Within DFT-r2SCAN, CGeSi2 (space group Pmm2, #25) (ε_[010] = -2.25%, uniaxial) is found to have a calculated energy band gap of 0.00 eV.